First-principles data

* hydrogen interstitial (H_i) in amorphous InGaZnO$_{4}$, independent structural model 8 with 168 atoms: DFT-r2SCAN (remark: a learned potential made the glass; not checked against measurements; the RPA puts such levels lower in energy) transition level below conduction band (+1/-1, between each charge's most stable site, counting only the hydride at -1) -1.06 eV
* substitutional F on the O site in amorphous In-Zn-O (In:Zn = 2:1), 3-fold O site, pre-defect bonds to In of 2.04/2.05/2.11 Å: DFT-r2SCAN (remark: a learned potential made the glass; not checked against measurements; one site in one model; the ion has left its site, so it's more like an interstitial near a neutral vacancy; in a larger cell the conduction band may take its electrons) transition level below conduction band (+1/-1) -1.16 eV
* N on O's site in amorphous In-Ga-Zn oxide (In:Ga:Zn = 1:1:4), at an O site originally bonded to Zn at 1.94 Å, Zn at 1.99 Å, Zn at 2.01 Å, Zn at 2.02 Å: HSE06 (relaxed in HSE06) (remark: a learned potential made the glass; not checked against measurements, and a related check on crystals missed; one site in one model; may include the glass's own relaxation; includes a lasting rearrangement of the glass) transition level below conduction band (+1/0) 0.76 eV, transition level above valence band (+1/-1) 1.68 eV, transition level above valence band (+1/0) 1.67 eV
* hydrogen interstitial defect in a-In-Zn-O, In/Zn = 1/1, independent structural model 6 with 162 atoms: HSE06 (relaxed in HSE06) (remark: a learned potential made the glass; not checked against measurements; the RPA puts such levels lower in energy; the trap may ionise in a larger cell) transition level below conduction band (+1/-1, between each charge's most stable site) -0.58 eV
* self-trapped holes (a peroxide at charge +2) in amorphous In-Ga oxide (In:Ga = 3:1), on atoms within a few Å of an O site at the top of the valence band, originally bonded to In at 2.03 Å, In at 2.05 Å, In at 2.21 Å: DFT-r2SCAN (remark: a learned potential made the glass; not checked against measurements, and a related check on crystals missed; one site in one model) transition level below conduction band (+2/0) 1.06 eV, transition level above valence band (+2/0) 0.22 eV
* substitutional Cl on the O site in amorphous Ga-Zn-O (Ga:Zn = 1:1), on a threefold-coordinated O site with Ga (1.83, 1.88 Å) and Zn (1.99 Å) neighbors in the pristine host: DD-PBE0 (remark: a learned potential made the glass; not checked against measurements; one site in one model; includes a lasting rearrangement of the glass) transition level below conduction band (+1/-1) 0.45 eV
* an interstitial O2 molecule in amorphous In-Zn oxide (In:Zn = 1:5), at a site beside a void where it rests at charge 0 as a triplet O2 molecule, with O bonded to no metal, and O bonded to Zn at 2.34 Å: DD-PBE0 (remark: a learned potential made the glass; not checked against measurements, and a related check on crystals missed; one site in one model; includes a lasting rearrangement of the glass) transition level below conduction band (0/-2) 0.66 eV, transition level below conduction band (0/-1) 1.43 eV, transition level below conduction band (-1/-2) -0.11 eV
* O-site F dopant in amorphous InGaZnO (In/Ga/Zn = 1/1/2), mean across sites: DFT-HSE06 (remark: a learned potential made the glass; not checked against measurements; some of its traps are shallow in r2SCAN, and may ionise in a larger cell) transition level below conduction band (+1/-1) -0.54 eV
* N occupying the oxygen site in a-In$_{2}$O$_{3}$, in place of an O atom that was bonded to four In atoms at 2.12, 2.12, 2.18 and 2.25 Å: HISS (remark: a learned potential made the glass; not checked against measurements, and a related check on crystals missed; a single hole may be bound too weakly; one site in one model) transition level below conduction band (+1/0) 0.80 eV, transition level below conduction band (0/-1) 1.37 eV, transition level above valence band (+1/0) 2.20 eV, transition level above valence band (0/-1) 1.64 eV
* N on O's site in amorphous In-Zn oxide (In:Zn = 5:1), at an O site originally bonded to In at 2.06 Å, In at 2.13 Å, In at 2.24 Å: HISS (remark: a learned potential made the glass; not checked against measurements, and a related check on crystals missed; one site in one model; includes a lasting rearrangement of the glass) transition level below conduction band (+1/-1) 0.20 eV, transition level above valence band (+1/-1) 2.62 eV
* O_i defect in amorphous In-Ga-Zn oxide, cation ratio In:Ga:Zn = 1:3:2, where, in charge state 0, a peroxide bond joins an O lying 1.96 Å from Ga and 2.13 Å from Zn to an O lying 1.94 and 2.19 Å from two Ga atoms: DD-PBE0 (remark: a learned potential made the glass; not checked against measurements, and a related check on crystals missed; one site in one model) transition level below conduction band (0/-2) 1.53 eV, transition level above valence band (0/-2) 2.33 eV
* substitutional F on the O site in amorphous In-Zn-O (In:Zn = 1:2), originally four-coordinate O site, 2.02 Å to Zn, 2.09 Å to In, 2.13 Å to In, 2.22 Å to Zn: DFT-r2SCAN (remark: a learned potential made the glass; not checked against measurements; one site in one model; may include the glass's own relaxation; the ion has left its site, so it's more like an interstitial near a neutral vacancy; in a larger cell the conduction band may take its electrons) transition level below conduction band (+1/-1) -0.44 eV